Calculated properties

β-V2Mn2O7 (space group C2/m) by GGA-PBE → mean distance from V to its 4 nearest neighbours 1.757 Å
chromium manganese vanadium oxide Cr4MnVO8 (space group F-43m) by GGA-PBEsol (remark: not the ground state; doubtful) → mean distance from V to its 4 nearest neighbours 1.951 Å
silver niobium vanadium oxide Ag6NbVO8 (space group C2) by GGA-PBEsol → mean distance from V to its 4 nearest neighbours 1.733 Å, mean distance from Nb to its 4 nearest neighbours 1.864 Å
VMn2PO7 (space group Cm) by GGA-PBEsol → mean distance from V to its 4 nearest neighbours 1.763 Å, mean distance from P to its 4 nearest neighbours 1.549 Å